Formula  Space group  System  Method  Remark  Result
cubic yttrium sesquioxide  Ia-3  In substitutional on Y, Wyckoff 8a site, 6-fold coordinated by O, mean neighbour distance 2.28 Å  G₀W₀@r²SCAN + r²SCAN relaxation energies  the host's gap may be too narrow; not converged with the cell's size; not checked against measurements  transition level above valence band (0/-2) 5.13 eV
indium gallium zinc oxide  P2/m  defect pair of a vacancy on the Zn sublattice and a Hf substitutional on In, Ga and Zn ordered in rows, charge -1, on the In site with 6 O at 2.17 to 2.23 Å, atom: O with 1 Hf at 1.99 Å and 2 In at 2.10 to 2.11 Å, 2.0 Å from the defect  PBEsol ΔSCF on r²SCAN geometries  such values missed their lab check  core-level O 1s binding-energy shift (relative to the same site in the perfect crystal) -0.85 eV; core-level O 1s binding-energy shift (relative to the mean over O's sites in the perfect crystal) -1.09 eV
amorphous SiO2 with 4.1 OH per nm²  -  reaction O-H* + MoCl5 → O-MoCl4* + HCl at a full inhibitor layer of bis(dimethylamino)dimethylsilane (bound by SiMe2(NMe2)2 + H* → SiC4H12N* + C2H7N; 2.1 per nm²), less one molecule per cell,, 1.45 nm² cell  r²SCAN+rVV10  not checked against measurements; one patch of a glass that a learned potential made; the reference layer relaxed to a lower form; the slab has a lower form  transition-state energy (relative to the separated reactants) 0.01 eV; activation barrier (from the adsorbed state) 0.82 eV; shift of the transition-state energy by the inhibitor (inhibited less uninhibited surface, each at its best site) 0.43 eV; reaction energy (from the separated reactants to the adsorbed products) -0.41 eV; reaction energy (from the separated reactants to the separated products) -0.09 eV
Hf0.5Zr0.5O2 (polar orthorhombic, No. 29) doped with In and Nb on 12.5% and 12.5% of the cation sites respectively  -  all stresses relaxed to zero, one SQS model Hf12Zr12In4Nb4O64, homogeneous (not domain-wall) switching with polar and spacer layers swapped  PBEsol  the same calculation in r2SCAN+rVV10 missed its lab check; another path to the same state is lower; real films switch at far lower fields  intrinsic coercive field from the path's steepest slope (forward) 10.4 MV/cm; intrinsic coercive field from the path's steepest slope (backward) 11.0 MV/cm
hydrogen-passivated Ge(100)-2×1 surface with one hydrogen atom on each dimer atom  -  etch step (*Ge)2GeF2 + H2O(g) → (*Ge)GeF2(OH) + *GeH (H2O breaking the Ge-Ge back bond; once the site has reacted with 1 HF), 1.28 nm² surface cell  r²SCAN+rVV10  not checked against measurements  adsorption energy before reaction (negative if bound) -0.39 eV; reaction energy (from the separated reactants to the product) 0.19 eV
the third transition state in the aqueous cleavage of the Si-O bond of Si(OSiH3)F2-OSiH3 (a cluster model of SiO2) by HF  -  6 further explicit waters, etchant at 1 mol/L, associative path; at this point: H transfer  ωB97M-V/SMD//B3LYP-D4  -  Si-O Wiberg bond order (bond to the leaving group) 0.48; intrinsic atomic orbital charge on the central Si 1.93 e; intrinsic atomic orbital charge on the leaving O -0.94 e
gaseous AsH(NMe2)⁺  -  cation of: (dimethylamido)hydridoarsenic  ωB97M-V//ωB97X-D3(BJ)  -  ground-state spin multiplicity 1
a free-standing (111) film of 5 cation layers cut from cubic (Fm-3m) HfO2  -  at -1.5% biaxial strain, bare, held to its symmetry  r²SCAN+rVV10  not checked against measurements; keeps its phase only while its symmetry is held  effective coordination number in cation layer 1 (counted from the surface, mean of both faces) 7.0; effective coordination number in cation layer 2 (counted from the surface, mean of both faces) 8.0; effective coordination number in cation layer 3 (counted from the surface, mean of both faces) 8.0
(103)[010] symmetric tilt grain boundary in θ-CuAl2  -  -  LAK + Landauer transport  the same calculation in r2SCAN missed its lab check on pure metals' clean boundaries; may include another fault beside the boundary  specific resistance 0.884 fΩ m²; mean electron reflection probability 48.1 %; Landauer conductance per area 0.5439 ×10¹⁵ S/m²
the gas-phase dissociative ionization e⁻ + GeMe2(OMe) → GeMe2⁺ + OCH3 + 2 e⁻  -  -  B2GP-PLYP-D3(BJ)//ωB97X-D3(BJ)  not checked against measurements  thermochemical threshold energy at 0 K 10.54 eV
atomic H adsorbed on Rh(111) precovered with 4.0 I per nm²  -  1.01 nm² cell  r²SCAN+rVV10//rev-vdW-DF2  the same calculation in rev-vdW-DF2 missed its lab check on clean surfaces; the slab's lower magnetic state isn't used  formation energy (against H2(g)) -0.47 eV; change in adsorption energy from the clean surface (positive if weaker) 0.16 eV
diamond cubic elemental silicon  Fd-3m  defect pair of H in an interstitial position and a C substitutional, charge 0, C3v symmetry, local vibrational mode: the 2nd highest of 4, a bend or wag of H across its bond to C, 2-fold degenerate  r2SCAN  -  share of the mode's kinetic energy (on the defect's H) 0.89; share of the mode's kinetic energy (on the defect's C) 0.10